RPBE on rescaled PBEsol geometries run on moly disilicide, step running along the [1-11] direction on the (110) facet, C11b structure, unreconstructed, one layer high, from the vicinal (4 3 -1) surface with terraces 13.7 Å wide, lowest-energy edge termination in PBEsol at midway chemical potentials, whose least coordinated atom is Si with 5 neighbours, stoichiometric (remark: the same calculation in r2SCAN+rVV10 missed its lab check) finished: ledge formation energy per edge repeat unit = 396 meV, step line energy = 86.9 meV/Å
DFT (PBEsol) run on iridium (space group No. 225), [11-2]-oriented open step edge on the (111) face, unreconstructed, one layer high, from the vicinal (243) surface with terraces 8.1 Å wide (remark: the same calculation in r2SCAN+rVV10 missed its lab check) finished: ledge formation energy per edge repeat unit = 1409 meV, step line energy = 300.0 meV/Å
RPBE on rescaled PBEsol geometries run on nickel disilicide, close-packed A-step edge (square microfacet) on the (111) face, fluorite structure, unreconstructed, terrace ending in a whole Si-Ni-Si layer, one layer high, from the vicinal (113) surface with terraces 5.5 Å wide, lowest-energy edge termination in PBEsol at midway chemical potentials, whose least coordinated atom is Si with 5 neighbours, stoichiometric (remark: the same calculation in r2SCAN+rVV10 missed its lab check) finished: ledge formation energy per edge repeat unit = 494 meV, step line energy = 127.5 meV/Å
DFT (PBEsol) run on RuAl (space group Pm-3m), step along [1-10] on the (110) surface, unreconstructed, one layer high, from the vicinal (2 2 -1) surface with terraces 6.0 Å wide, lowest-energy edge termination in PBEsol at midway chemical potentials, whose least coordinated atom is Al with 7 neighbours, with 0.5 more Al atoms per period than the crystal and its terraces would have (remark: the same calculation in r2SCAN+rVV10 missed its lab check) finished: formation energy per step period at the center of the chemical potential range bounded by the pure elements = 190 meV, formation energy per unit length of step edge (chemical potentials centered between the pure-element bounds) = 45.1 meV/Å, ledge energy per edge period in equilibrium with a pure ruthenium reservoir = 497 meV, ledge energy per edge period in equilibrium with a pure aluminum reservoir = -117 meV
LDA on rescaled PBEsol geometries run on copper (space group No. 225), close-packed A-step edge (square microfacet) on the (111) face, unreconstructed, one layer high, from the vicinal (557) surface with terraces 12.4 Å wide (remark: the same calculation in r2SCAN+rVV10 missed its lab check) finished: ledge formation energy per edge repeat unit = 334 meV, step line energy = 133.9 meV/Å
LDA on rescaled PBEsol geometries run on WSi2, step along [1-11] on the (110) surface, C11b structure, unreconstructed, one layer high, from the vicinal (2 1 -1) surface with terraces 5.9 Å wide, second lowest-energy edge termination in PBEsol at midway chemical potentials, whose least coordinated atom is Si with 5 neighbours, with 1 more Si atom per period than the crystal and its terraces would have (remark: the same calculation in r2SCAN+rVV10 missed its lab check) finished: formation energy per step period at the center of the chemical potential range bounded by the pure elements = 541 meV, formation energy per unit length of step edge (chemical potentials centered between the pure-element bounds) = 120.1 meV/Å, ledge energy per edge period in equilibrium with a pure tungsten reservoir = 865 meV, ledge energy per edge period in equilibrium with a pure silicon reservoir = 217 meV
r2SCAN+rVV10 on rescaled PBEsol geometries run on nickel monoaluminide (space group No. 221), step running along the [1-11] direction on the (110) facet, unreconstructed, one layer high, from the vicinal (3 2 -1) surface with terraces 5.8 Å wide (remark: this method missed its lab check) finished: ledge formation energy per edge repeat unit = 779 meV, step line energy = 157.5 meV/Å
r2SCAN+rVV10 on rescaled PBEsol geometries run on molybdenum (space group No. 229), step along the [01-1] direction, of the type produced by an offcut toward (111), on the (211)-oriented surface, unreconstructed, one layer high, from the vicinal (855) surface with terraces 11.7 Å wide (remark: this method missed its lab check; depends on the convention for the terraces' area, here their perpendicular projection) finished: ledge formation energy per edge repeat unit = 362 meV, step line energy = 81.3 meV/Å
RPBE on rescaled PBEsol geometries run on cobalt disilicide, [11-2]-oriented open step edge on the (111) face, fluorite structure, unreconstructed, terrace ending in a whole Si-Co-Si layer, one layer high, from the vicinal (132) surface with terraces 7.5 Å wide, third lowest-energy edge termination in PBEsol at midway chemical potentials, whose least coordinated atom is Co with 4 neighbours, with 1 fewer Si atom per period than the crystal and its terraces would have (remark: the same calculation in r2SCAN+rVV10 missed its lab check) finished: formation energy per step period at the center of the chemical potential range bounded by the pure elements = 1688 meV, formation energy per unit length of step edge (chemical potentials centered between the pure-element bounds) = 255.9 meV/Å, ledge energy per edge period in equilibrium with a pure cobalt reservoir = 1370 meV, ledge energy per edge period in equilibrium with a pure silicon reservoir = 2005 meV
LDA on rescaled PBEsol geometries run on Ru (space group P63/mmc), close-packed steps (A and B in turn) on the (0001) surface, unreconstructed, one layer high, from the vicinal (01-19) surface with terraces 10.5 Å wide, mean of two alternating steps (remark: the same calculation in r2SCAN+rVV10 missed its lab check) finished: ledge formation energy per edge repeat unit = 644 meV, step line energy = 240.7 meV/Å
DFT (PBEsol) run on titanium mononitride (space group No. 225), step running along the [010] direction on the (100) facet, unreconstructed, one layer high, from the vicinal (201) surface with terraces 4.2 Å wide (remark: the same calculation in r2SCAN+rVV10 missed its lab check) finished: ledge formation energy per edge repeat unit = 1183 meV, step line energy = 280.9 meV/Å
r2SCAN+rVV10 on rescaled PBEsol geometries run on metallic rhodium (space group No. 225), close-packed A-step edge (square microfacet) on the (111) face, unreconstructed, one layer high, from the vicinal (112) surface with terraces 6.2 Å wide (remark: this method missed its lab check) finished: ledge formation energy per edge repeat unit = 570 meV, step line energy = 212.4 meV/Å